Simulation summary

According to PBEsol + transition-state theory with r²SCAN vibrations, CoSi2 (Fm-3m) (stoichiometric crystal) (remark: the same calculation in r2SCAN missed its lab check on diffusion in compounds; a lower path may exist) has an activation energy for net-transport (non-tracer) diffusion of whole formula units at 300 °C of 3.42 eV.

According to r²SCAN+rVV10//rev-vdW-DF2, CHNCH on Al/Co-terminated CoAl(110) (remark: the same calculation in rev-vdW-DF2 missed its lab check; the slab's lower magnetic state isn't used) has a formation energy relative to CH$_4$(g), NH$_3$(g) and H$_2$(g) of 3.39 eV.

At the r²SCAN+rVV10 level, hydroxylated rutile SnO2(110), with 4.7 terminal OH and 4.7 bridging OH per nm², after replacing 9.3 OH per nm² by F (1.29 nm² cell) (remark: sensitive to the slab's thickness) shows an avg. Bader partial charge, added F on 1 Sn of -0.70 e and an average F–Sn distance for added F with 1 bonded Sn neighbours of 1.898 Å.

At the ωB97M-V//ωB97X-D3(BJ) level, gaseous SeCl(NMe2) (name: chloro(dimethylamido)selenium) shows an E(cation, optimized) − E(cation, neutral geometry) of -0.61 eV.

At the binary-encounter-Bethe (BEB) theory on Hartree-Fock orbitals with an ωB97M-V threshold level, gaseous GaFI2 (name: fluorodiiodogallium) (remark: not checked against measurements) shows an electron-impact total ionization cross section (TICS) at 100 eV of 12.1 Å², an electron-impact total ionization cross section (TICS) at 200 eV of 9.43 Å², an electron-impact total ionization cross section (TICS) at 500 eV of 5.59 Å² and an electron-impact total ionization cross section (TICS) at 1000 eV of 3.45 Å².

According to transition-state theory with Eckart tunneling on PBE0-D3(BJ)//ωB97X-D3(BJ), the homogeneous gas-phase silylation step TiI4 + Si2Cl6 → Ti(SiCl3)I3 + SiCl3I (remark: not checked against measurements) has a log10 k at 100 °C (high-pressure limit, k in cm³ molecule⁻¹ s⁻¹) of -44.7, a log10 k at 200 °C (high-pressure limit, k in cm³ molecule⁻¹ s⁻¹) of -38.6, a log10 k at 300 °C (high-pressure limit, k in cm³ molecule⁻¹ s⁻¹) of -34.5 and a log10 k at 400 °C (high-pressure limit, k in cm³ molecule⁻¹ s⁻¹) of -31.7.

At the DD-PBE0 level, F on O's site in amorphous InGaZnO4 (at an O site originally bonded to Ga at 1.86 Å, Zn at 1.97 Å, In at 2.21 Å, Fermi level at the conduction band minimum, against ½F2 and ½O2) (remark: a learned potential made the glass; not checked against measurements; one site in one model; includes a lasting rearrangement of the glass) shows a formation energy in charge state -1 of 0.63 eV.

At the LAK on r²SCAN geometries level, an O atom (bonded to 4 Zn; 3.35 Å from the defect) at an O vacancy holding two H (charge 0; as two H on metals; the missing O was bonded to 1 Ga and 2 Zn; nearest metals Zn at 1.8 Å, Zn at 1.9 Å, Ga at 2.4 Å, Zn at 3.3 Å and Ga at 3.3 Å) in In-Ga-Zn oxide (amorphous, 1:1:4 metal atomic ratio) (remark: such values missed their lab check; a learned potential made the glass) shows a ¹⁷O C_Q of -1.73 MHz.

According to HSE06-D3//r²SCAN+rVV10, CHF$_3$ adsorbed on silicon (100)-(2×1) with one NH$_2$ and one H on every dimer, the NH$_2$ groups lined up on the same side of the row (adsorbed without dissociation, 0.85/nm²) (remark: not checked against measurements) has a binding energy to the surface (negative if bound) of -0.25 eV.

At the RPBE//r²SCAN+rVV10 level, a full inhibitor layer of pyrrole (bound by pyrrole → C4H4N* + ½ H2) on clean TiN (100) facet (1.78 nm² slab cell, inhibitor loading 3.9 molecules/nm²) (remark: r2SCAN+rVV10 missed its lab check on layers' densities and losses) shows a mean ΔE$_{rxn}$ per molecule of 0.12 eV and a reaction energy for reinstating the most weakly bound molecule in the layer of 0.65 eV.

At the GGA-PBEsol level, Sr-doped polar orthorhombic HfO$_2$ (Pca2₁) with Sr on 6.25% of cation sites and charge-compensating vacancies on 3.12% of O sites ((111) film, 0% biaxial strain, Hf$_{30}$Sr$_2$O$_{62}$ SQS cell, single domain, axis 1 = long axis, axis 3 ∥ P (fluorite reference)) (remark: not checked against measurements) shows an elastic constant C$_{44}$ of 85 GPa, an elastic constant C$_{55}$ of 76 GPa and an elastic constant C$_{66}$ of 105 GPa.

At the rev-vdW-DF2//r²SCAN+rVV10 level, a full inhibitor layer of 1,2-ethanedithiol (bound by ethanedithiol → C2H5S2* + ½ H2) on pristine Cu(111) (1.48 nm² slab cell, inhibitor loading 6.1 molecules/nm²) (remark: r2SCAN+rVV10 missed its lab check on layers' densities and losses) shows a mean ΔE$_{rxn}$ per molecule of -1.27 eV and a reaction energy for reinstating the most weakly bound molecule in the layer of -1.50 eV.

According to r²SCAN, CW (P-6m2, No. 187) has an enthalpy of formation of -0.21 eV/atom. In the lab, CW (P-6m2) shows a formation enthalpy of -41 kJ/mol (298 K).

At the GGA-PBEsol level, vacancy-compensated Mg-doped Hf$_{0.5}$Zr$_{0.5}$O$_2$ in the antipolar Pbca structure, 3.12% Mg on cation sites, 1.56% V_O on O sites (in-plane lattice fixed to the polar phase's (001) plane at +2% biaxial strain, most stable orientation of this phase, one Zr$_{16}$Hf$_{15}$MgO$_{63}$ special quasirandom structure) (remark: not checked against measurements) shows a smallest pseudocubic lattice constant of 4.933 Å, a pseudocubic lattice parameter b$_{pc}$, with a$_{pc}$ ≤ b$_{pc}$ ≤ c$_{pc}$ of 5.134 Å and a maximum pseudocubic lattice parameter of 5.339 Å.

According to r²SCAN+rVV10, one H2 molecule in non-crystalline TiSi$_2$O$_6$ (guest in the most stable position of one cell, its centre 3.01 Å from the nearest atom of the empty glass, nearest guest–host pair H–O at 2.72 Å) (remark: not checked against measurements; a learned potential made the glass) has an incorporation energy E$_{inc}$ (free-gas reference, negative means bound) of -0.15 eV and a zero-point energy (ZPE) contribution to the energy of solution of 0.06 eV.

According to r²SCAN-D4//ωB97X-D3(BJ), the electron-induced dipolar dissociation of gaseous NbOBr into Br⁻ and NbO⁺ (remark: not checked against measurements) has a thermodynamic threshold (T = 0 K) of 8.06 eV.

At the a collision-limit estimate on CCSD(T)//PBE0-D3(BJ) level, the gas-phase reaction TiCl4(OMe2) → TiCl4 + Me2O (remark: not checked against measurements) shows a log10 of the upper limit to the high-pressure-limit rate constant (s⁻¹) at 200 °C of 12.9.

According to RPBE//rev-vdW-DF2, the reaction TiI4* + AlH2* → AlH2I* + TiI3* on Al-terminated γ-TiAl(110) (remark: may include the slab's own magnetism; an adsorbed state has a lower form, perhaps behind a barrier; the path may rise further; only an estimate, as no saddle converged) has an E$_{TS}$ − E$_{IS}$, with the reactants adsorbed separately as the initial state of 0.06 eV.

At the r²SCAN on r²SCAN+rVV10 geometries level, a Si atom (in C3H9Si; bonded to 3 C, and to N of the surface) of the adsorbed product of the step N-H* + SiMe3(NMe2) → N-SiMe3* + HNMe2 on α-cristobalite SiO$_2$(101) with a surface NH$_2$ density of 4.9 nm⁻² (adsorption density 0.61 nm⁻²) (remark: one of several forms of this termination; the surface is metastable, as it has a lower form; the product may have lower forms) shows a ground-state QTAIM charge of Si of 2.88 e, a Bader atomic charge q(Si) in the core-hole final state, hole charge counted of 2.17 e and a Bader electrons gained by the adsorbate upon core-hole creation (overestimates the charge transfer) of 0.28.

According to RPBE, atomic Cl adsorbed on bare β-Mo$_2$N(001) (0.69/nm² coverage) (remark: the surface is metastable, as it has a lower form; a bond of the surface opens) has a min. d(Cl–Mo), adsorbate Cl to surface Mo of 2.59 Å.

According to optB88-vdW//rev-vdW-DF2, the reaction AlH* → Al* + H* on Al-terminated θ-CuAl2(001) (remark: the same calculation in rev-vdW-DF2 missed its lab check) has an intrinsic activation energy of the surface step, from the adsorbed reactant of 0.43 eV.

According to r²SCAN+rVV10, a free-standing (112) film of 6 cation layers cut from anatase (I41/amd) TiO2 (in-plane lattice relaxed, with areas as cut, bare) (remark: not checked against measurements; these methods wrongly put other TiO2 phases below rutile) has a relative energy E$_{rel}$ (bulk P42/mnm rutile = 0) of 351.0 meV per cation and an E$_{rel}$ of the parent bulk (ref. bulk rutile, P42/mnm) of -4.3 meV per cation.

At the HSE06 on r²SCAN+rVV10 geometries level, t-phase ZrO$_2$ (space group P42/nmc) with 3.12 cation% Te (zero pressure, one Zr$_{31}$TeO$_{64}$ SQS) (remark: not checked against measurements) shows a computed bandgap energy (counting any defect levels) of 4.48 eV.

According to r²SCAN+rVV10//rev-vdW-DF2, the dissociation of adsorbed AlBrI into adsorbed AlBr and I on the Al/Sc-terminated Al$_3$Sc(111) surface (remark: this method puts whole depositions too far uphill) has a reaction energy E$_{rxn}$, non-interacting separate adsorbates of -0.31 eV.